Computed values

FeF3 [Fd-3m] / HSE06 / electronic permittivity 2.11 / refractive index 1.45 / birefringence 0.000 / reflectance below the gap 0.034 / electronic polarisability 4.47 Å³ per formula unit [measured: FeF3 (rhombohedral, R-3c): refractive index = 1.54 (single crystal, at 525 nm)]
MoO₂Br₂ (molybdenum dibromide dioxide) [Cc, #9] / r2SCAN and r2SCAN+rVV10 / electronic permittivity 5.32 / ionic permittivity 2.12 / refractive index 2.31 / birefringence 0.264 / reflectance below the gap 0.156 / electronic polarisability 15.8 Å³ per formula unit
Ca₂Pd₃O₈ [C2/m, #12] / HSE06 / electronic permittivity 5.58 / refractive index 2.36 / birefringence 0.628 / reflectance below the gap 0.164 / electronic polarisability 23.9 Å³ per formula unit
Li4P2S6 [P-3m1] / r2SCAN / electronic permittivity 4.95 / ionic permittivity 5.64 / refractive index 2.22 / birefringence 0.209 / reflectance below the gap 0.144 / electronic polarisability 28.7 Å³ per formula unit
C₂H₆BaN₈O₄ [C2/c, #15] / r2SCAN and r2SCAN+rVV10 / electronic permittivity 2.75 / ionic permittivity 3.05 / refractive index 1.66 / birefringence 0.217 / reflectance below the gap 0.061 / electronic polarisability 18.3 Å³ per formula unit
clinopyroxene SrCoGe₂O₆ / r2SCAN+U and HSE06 / electronic permittivity 3.34 / ionic permittivity 6.20 / refractive index 1.83 / birefringence 0.038 / reflectance below the gap 0.086 / electronic polarisability 13.2 Å³ per formula unit
Ba2Ti7O16 [R-3] / r2SCAN (remark: has imaginary modes) / electronic permittivity 6.47 / refractive index 2.54 / birefringence 0.099 / reflectance below the gap 0.190 / electronic polarisability 43.0 Å³ per formula unit / highest polar longitudinal frequency 744 cm-1
Zn₄MnTe₄Se [I4̄, #82] / r2SCAN+rVV10 and PBEsol+U / electronic permittivity 8.36 / ionic permittivity 2.58 / refractive index 2.89 / birefringence 0.003 / reflectance below the gap 0.236 / electronic polarisability 46.6 Å³ per formula unit
CaIn₂TiO₆ [R3, #146] / r2SCAN / electronic permittivity 4.55 / ionic permittivity 12.4 / refractive index 2.13 / birefringence 0.079 / reflectance below the gap 0.131 / electronic polarisability 16.1 Å³ per formula unit
SrCaCuO₃ [Imm2, #44] / r2SCAN and HSE06 / electronic permittivity 4.19 / ionic permittivity 10.1 / refractive index 2.05 / birefringence 0.326 / reflectance below the gap 0.118 / electronic polarisability 9.95 Å³ per formula unit
TlScS₂ [P6₃/mmc, #194] / HSE06 / electronic permittivity 7.39 / refractive index 2.72 / birefringence 0.157 / reflectance below the gap 0.213 / electronic polarisability 15.1 Å³ per formula unit
HgCd₂Te₃ [Cc, #9] / r2SCAN and r2SCAN+rVV10 / electronic permittivity 9.21 / ionic permittivity 4.56 / refractive index 3.04 / birefringence 0.015 / reflectance below the gap 0.254 / electronic polarisability 36.3 Å³ per formula unit
Ba4TiP4 [P-43n] / HSE06 / electronic permittivity 7.37 / refractive index 2.71 / birefringence 0.000 / reflectance below the gap 0.213 / electronic polarisability 46.3 Å³ per formula unit
Ba₄SrSn₅O₁₅ [P4/mmm, #123] / HSE06 / electronic permittivity 4.03 / refractive index 2.01 / birefringence 0.000 / reflectance below the gap 0.112 / electronic polarisability 41.9 Å³ per formula unit
Hf₇ZrO₁₆ [P1̄, #2] / r2SCAN / electronic permittivity 4.58 / ionic permittivity 13.4 / refractive index 2.14 / birefringence 0.085 / reflectance below the gap 0.132 / electronic polarisability 36.1 Å³ per formula unit
Rb₄CdCl₆ [R3̄c, #167] / HSE06 / electronic permittivity 2.52 / refractive index 1.59 / birefringence 0.006 / reflectance below the gap 0.052 / electronic polarisability 27.3 Å³ per formula unit [measured: refractive index = 1.58 (at 589 nm)]
AgC2N3 [P3121] / HSE06 / electronic permittivity 3.61 / refractive index 1.90 / birefringence 0.604 / reflectance below the gap 0.096 / electronic polarisability 8.89 Å³ per formula unit
ZnC₈O₄F₄·4H₂O [P1̄, #2] / HSE06 / electronic permittivity 2.55 / refractive index 1.60 / birefringence 0.256 / reflectance below the gap 0.053 / electronic polarisability 21.8 Å³ per formula unit
CsSr2Nb3O10 [P4/mmm] / r2SCAN (remark: has imaginary modes) / electronic permittivity 4.28 / refractive index 2.07 / birefringence 0.137 / reflectance below the gap 0.121 / electronic polarisability 29.9 Å³ per formula unit / highest polar longitudinal frequency 940 cm-1
alluaudite-like NaCo₃(HPO₄)₂(PO₄) / HSE06 / electronic permittivity 2.90 / refractive index 1.70 / birefringence 0.041 / reflectance below the gap 0.068 / electronic polarisability 19.9 Å³ per formula unit
Ba₂Ag₂CoO₂Se₂ [I4/mmm, #139] / r2SCAN and PBEsol+U / electronic permittivity 7.86 / ionic permittivity 11.9 / refractive index 2.80 / birefringence 0.042 / reflectance below the gap 0.225 / electronic polarisability 29.8 Å³ per formula unit
LaYTeO₆ [P3̄1c, #163] / r2SCAN / electronic permittivity 3.65 / ionic permittivity 15.7 / refractive index 1.91 / birefringence 0.096 / reflectance below the gap 0.098 / electronic polarisability 15.1 Å³ per formula unit
BSe [P-3m1] / r2SCAN and r2SCAN+rVV10 / electronic permittivity 6.72 / ionic permittivity 0.41 / refractive index 2.59 / birefringence 0.736 / reflectance below the gap 0.196 / electronic polarisability 5.15 Å³ per formula unit
K₂BaCr₂O₈ [R3̄m, #166] / HSE06 / electronic permittivity 2.99 / refractive index 1.73 / birefringence 0.070 / reflectance below the gap 0.071 / electronic polarisability 19.2 Å³ per formula unit